Calculated properties

free pair of neutral chlorine and cobalt atoms, lowest-energy state found, separate α and β spatial orbitals; scalar-relativistic r²SCAN; S² expectation value at an internuclear distance of 1.1 Å 2.01; S² expectation value at an internuclear distance of 1.2 Å 2.01; S² expectation value at an internuclear distance of 1.3 Å 2.01; S² expectation value at an internuclear distance of 1.4 Å 2.01; S² expectation value at an internuclear distance of 1.5 Å 2.01; S² expectation value at an internuclear distance of 1.6 Å 2.01
polar dissociation of an isolated B(SiCl3)Cl2 molecule to BCl2⁺ and SiCl3⁻ by electron impact; ωB97M-V//ωB97X-D3(BJ) (remark: not checked against measurements); reaction threshold energy from thermochemistry at 0 K 8.00 eV
inward diffusion of N at the Ir(111) surface, the most weakly bound atom of an adsorbed layer of 5.2 N atoms/nm² (3 per cell), with the others left on the surface, from its most stable site up to 2.15 Å deep to that 2.15 to 4.3 Å deep; rev-vdW-DF2 + harmonic transition-state theory (remark: not checked against measurements); rate constant at 200 °C expressed as log₁₀(k/s⁻¹) -18.2; rate constant at 300 °C expressed as log₁₀(k/s⁻¹) -12.7; rate constant at 400 °C expressed as log₁₀(k/s⁻¹) -8.8
amorphous oxide of In and Ga in the atomic ratio 1:5, Ga atom (bonded to 6 O; 3.61 Å from the defect) at an O vacancy (charge +2; the missing O was bonded to 1 In and 3 Ga; nearest metals In at 2.0 Å, Ga at 2.2 Å, Ga at 2.4 Å, Ga at 2.8 Å and Ga at 3.3 Å); r2SCAN (remark: not checked against measurements; a learned potential made the glass; includes a lasting rearrangement of the glass; without the cell's charged background, about 0.2 eV higher per unit of positive charge; with the core hole its sign may differ); initial-state Ga 1s core-level binding energy shift relative to the Ga average in the defect-free film -0.36 eV; initial-state contribution to the Ga 1s binding energy shift, referenced to the same atom with no defect present 0.03 eV
180° domain boundary on (11-20) in wurtzite MgSe, armchair polarity inversion boundary; r²SCAN+rVV10 (remark: not checked against measurements); domain wall energy density 97.4 mJ/m²; DW migration barrier (whole wall, one step) 96.7 mJ/m²; critical field for barrierless motion of the entire domain wall at 0 K 19 MV/cm; polarization change across the domain wall 101.0 μC/cm²
free pair of neutral carbon and platinum atoms, lowest-energy state found, classical scattering from the repulsive branch, Pt incident on C at rest, as a function of laboratory energy; scalar-relativistic r²SCAN (remark: not checked against measurements); elastic stopping cross section at 1724 eV 484 eV Å²; elastic stopping cross section at 5173 eV 914 eV Å²; elastic stopping cross section at 17242 eV 1550 eV Å²; elastic stopping cross section at 51726 eV 2180 eV Å²
α-quartz SiO2(0001) with 9.7 F per nm², recoil ejection of O from the surface, one trajectory with 12.62 eV imparted along the outward normal to O lying 1.87 Å below the uppermost atom and held to the surface by 2 O-Si bonds, 1.44 nm² surface cell at 0 K; r²SCAN molecular dynamics; largest force drawing O back toward the surface 7.22 eV/Å; upward shift of the oxygen atom where the force is largest 1.14 Å; emission angle with respect to the normal at the moment the oxygen escapes the surface 28 degrees; lateral KE of the ejected O as it comes clear 0.10 eV; substrate kinetic energy as the oxygen atom escapes from the surface 2.38 eV; maximum atomic displacement in the slab as the O atom clears the surface 1.28 Å
missing O atom near the interface of amorphous HfO2 with amorphous InGa3Zn2O8, layer: amorphous InGa3Zn2O8, distance from interface 1: 0.7 Å, bonded atoms: 1 Ga + 1 Hf + 1 Zn; HSE06 (remark: one site in one model; shallow levels aren't counted; a nearby site is lower; a lower state of another sort isn't counted; a lower structure may be missing); stable charge q between the valence and conduction band edges of a-InGa3Zn2O8 2 e
SiO2/Si(001) system with nitrogen incorporation, Si atom (bonded to 3 Si at 2.37 to 2.41 Å; 0.0 Å from the defect's centre; 1.0 Å into the Si from the interface) at a Si dangling bond (backed by three Si) (charge -1; 1.0 Å into the Si from the interface) in a stack; HSE06 (remark: one small model of the interface); Si IAO charge (ground state) -0.30 e
gas-phase dissociative electron attachment e⁻ + Ta(O)Me2 → TaMe2⁻ + O; CCSD(T)//ωB97X-D3(BJ) (remark: not checked against measurements; a ground state's spin is unsure); reaction threshold energy from thermochemistry at 0 K 7.72 eV
defect of charge +2 consisting of holes self-trapped as a peroxide in an amorphous oxide of indium, gallium and zinc in the atomic ratio 1:1:2, on atoms within a few Å of an O site at the top of the valence band, originally bonded to Zn at 1.95 Å, Zn at 2.02 Å, In at 2.12 Å, In at 2.35 Å, Fermi level at the conduction band minimum, against the perfect film; HSE06 (remark: a learned potential made the glass; not checked against measurements, and a related check on crystals missed; one site in one model); formation energy in charge state +2 3.91 eV
β-gallium oxide, N(O) defect, charge +2, spin 1/2, on the O site with 3 Ga at a mean 1.91 Å, about C1 symmetry, nucleus: O with 1 N at 1.35 Å and 1 Ga at 1.96 Å, 1.35 Å from the atom with the most spin; HSE06; oxygen-17 hyperfine interaction tensor eigenvalue closest to zero 13.2 MHz; intermediate-magnitude principal value of the ¹⁷O hyperfine tensor 16.2 MHz; largest-magnitude principal value of the ¹⁷O hyperfine tensor -116 MHz; core contribution to the ¹⁷O Fermi contact term 35.5 MHz
low-density amorphous InGaZnO4 (5.24 g/cm³), O atom (bonded to 1 In, 1 Ga and 2 Zn; 3.12 Å from the defect) at interstitial H (charge +1; as a hydroxyl; nearest metals Ga at 2.4 Å, Zn at 2.5 Å, Ga at 2.7 Å, Ga at 3.4 Å and Zn at 3.5 Å); r2SCAN (remark: such values missed their lab check; a learned potential made the glass; the sign means little, as η is near 1); nuclear quadrupole coupling constant C_Q of ¹⁷O 1.62 MHz; quadrupole asymmetry parameter η 0.90
Si0.5Ge0.5(100), with OH on each dimer's Si and H on its Ge, on alternate sides of the row, reaction O-H* + SiMe3(NMe2) → O-SiMe3* + HNMe2 (SiMe3(NMe2) = (dimethylamino)trimethylsilane), surface cell area 1.22 nm²; r²SCAN+rVV10 (remark: one random arrangement of the alloy); bond distance of the new Si-O bond in the final state 1.65 Å
clean W(110), HfI4 adsorbed on a full inhibitor layer of acetylacetone (enol) (bound by Hacac → C5H7O2* + ½ H2; 2.7 per nm²), less one molecule per cell,, 10 Pa gas pressure, 1.48 nm² cell; transition-state theory on optB88-vdW//r²SCAN+rVV10 (remark: not checked against measurements; with estimated vibrations); log₁₀ of the equilibrium fractional surface coverage of the undissociated molecule at 250 °C, reactions excluded 0.0
CH2C(O)CHN(CH2)CH2O* dissociation into CH2NCHC(CH2)O* and HCHO* on Cu(111); r²SCAN+rVV10//rev-vdW-DF2 (remark: the same calculation in rev-vdW-DF2 missed its lab check); energy barrier for the surface reaction from the adsorbed initial state 1.06 eV
isolated slab with 7 metal-atom layers built from bulk P42/nmc Hf0.5Zr0.5O2 in the (112) orientation, indices based on a 3.6 × 3.6 × 5.2 Å unit cell, layered Hf/Zr ordering, bare surfaces; r²SCAN+rVV10 (remark: not checked against measurements; the film left that phase as it relaxed, and what it became depends on the search); average bond distance in metal layer 1 counting inward from the surface (mean of top and bottom) 2.072 Å; average bond distance in metal layer 2 counting inward from the surface (mean of top and bottom) 2.088 Å; average bond distance in metal layer 3 counting inward from the surface (mean of top and bottom) 2.133 Å; average bond distance in metal layer 4 counting inward from the surface (mean of top and bottom) 2.127 Å
charge-compensated La/Ga co-doped polar orthorhombic Hf0.5Zr0.5O2 (Pca2_1) with La on 3.12% and Ga on 3.12% of cation sites and vacancies on 1.56% of O sites, fully relaxed, single Hf15Zr15LaGaO63 SQS; r²SCAN+rVV10; volumetric mass density 8.130 g/cm^3; effective polar optical phonon frequency 302 cm^-1
reaction HI* → H* + I* on Mo/N-terminated β-Mo2N(001); rev-vdW-DF2 (remark: this method missed its lab check); energy barrier for the surface reaction from the adsorbed initial state 0.13 eV; apparent activation energy relative to the gas-phase reactant -0.69 eV
Sc single atom on defective free-standing graphene with one C vacancy, at its adsorption site; r²SCAN+rVV10; Bader effective charge of Sc, positive for electron loss 1.55 e; shortest Sc-C distance 2.06 Å
Si3N4 (amorphous, 4.3 F and 4.3 NH per nm² of surface), butanethiol adsorbed, surface cell area 1.16 nm²; transition-state theory on rev-vdW-DF2//r²SCAN+rVV10 (remark: not checked against measurements; one patch of a glass that a learned potential made; the slab has a lower form); molecular desorption activation energy from the local Arrhenius slope at 250 °C 0.53 eV; lg(k_des/s⁻¹), molecular desorption, T = 150 °C 10.4; lg(k_des/s⁻¹), molecular desorption, T = 250 °C 11.6; lg(k_des/s⁻¹), molecular desorption, T = 350 °C 12.4; lg(k_des/s⁻¹), molecular desorption, T = 450 °C 13.0
W adatom on Si-terminated W5Si3-type W5Si3(101), lowest-energy displacement pattern found for the top atoms in the termination's own unit cell; RPBE (remark: the same calculation in r2SCAN missed its lab check on pure metals' adatoms; its lowest form is W on Si's site plus Si adatom; a lower path may exist; uses lower magnetic states in which it wasn't relaxed); barrier height for diffusion across [-1-11] (lowest metastable state on the path taken as zero) 1.80 eV
the reaction MoOCl3* → MoCl3* + O* on Mo/Si-terminated tetragonal MoSi2(110); RPBE//rev-vdW-DF2 (remark: no saddle, as the path falls straight to the products); peak energy of the proposed reaction pathway with respect to the adsorbed reactant 0.70 eV; Ea,app along the proposed path (gas-phase reactant as reference) -2.03 eV
monoclinic ZrO2 (space group P21/c), Sn on Zr's site; G0W0 from r²SCAN + r²SCAN relaxation energies (remark: the host's gap may be too narrow; the carriers probably lie mostly on the host's atoms; not converged with the cell's size; not checked against measurements); transition level ε(0/-2) measured from the VBM 4.50 eV
gas-phase DI process e⁻ + RuH(PF3)3 → 2e⁻ + RuH(PF3)2⁺ + PF3; PBE0-D3(BJ)//ωB97X-D3(BJ) (remark: not checked against measurements); reaction threshold energy from thermochemistry at 0 K 8.88 eV
single HCl molecule on a suspended graphene membrane with one hydrogen-passivated pore (ten atoms of two fused rings removed, 8 edge sites, one H per site), at the penetration transition state; r²SCAN+rVV10; shortest Cl(molecule)–C(sheet) distance 3.28 Å; Cl-H bond length in the molecule 1.283 Å; guest-induced pore widening (mean lateral shift of the nearest atoms away from the guest) 0.08 Å; maximum displacement of the membrane atoms 1.20 Å; strain energy of the sheet 0.23 eV; total magnetic moment 0.00 μB
SiI adsorbed on Ni-terminated δ-Ni2Si(100) (axes b < a < c); optB88-vdW//rev-vdW-DF2 (remark: the same calculation in rev-vdW-DF2 missed its lab check; a bond is so stretched that an adsorbate may be little more than its pieces); E_f [SiH4(g)/HI(g)/H2(g) reference] -1.97 eV
Ga-doped wurtzite Al0.75Sc0.25N with Ga on 16.7% of cation sites, (0001) film, εxx = εyy = -3%, single SQS cell (Al28Sc12Ga8N48), single ferroelectric domain; r²SCAN+rVV10 (remark: this method missed its lab check); substrate-clamped piezoelectric constant d33,f in the out-of-plane direction 3.55 pm/V
hydroxylated (001) surface of anatase TiO2 with 4.7 terminal OH groups per nm², C atom (in C6H18N3Ti; bonded to 3 H and N; one of 6 alike) of the adsorbed product of the step O-H* + Ti(NMe2)4 → O-Ti(NMe2)3* + HNMe2, coverage 0.78 × 10¹⁴ cm⁻²; HSE06 ΔSCF on r²SCAN+rVV10 geometries (remark: its lab check passed, but had no case like this; the real surface's full reconstruction is left out; the product may have lower forms); C 1s core-level binding energy (CLBE, from the surface's pre-adsorption vacuum level, aligned to one measured peak) 290.66 eV
gaseous 4-NCC6H4NH2, name: 4-aminobenzonitrile; CCSD(T)//ωB97X-D3(BJ) (remark: not checked against measurements; more diffuse functions might bind the anion more; the ion is at best metastable); anion vertical electron detachment energy (VEDE) 0.05 eV
the aqueous cleavage of the Si-N bond of SiF3-N(SiH3)2 (a cluster model of silicon nitride) by HF2⁻ with NH4⁺, 3 further explicit waters, etchant at 1 mol/L, its parts already together, associative path; PBE0-D3(BJ)/SMD//B3LYP-D4 (remark: this method missed its lab check; the change with temperature is unreliable; rough, as its top isn't a saddle; ωB97M-V's Si-N barriers are far below those from measured etch rates); decadic logarithm of the Eyring–Polanyi rate per bond in s⁻¹ at 80 °C with the pre-formed etchant complex at 1 mol dm⁻³ 6.0
Ba_i in a-SiCN:H ([H] = 39 at.%), charge state 0, averaged over cells; r²SCAN+rVV10 on r²SCAN geometries (remark: not checked against measurements; the glass is a bond-switching model); activation barrier for moving 10 Å from the ground-state site 2.43 eV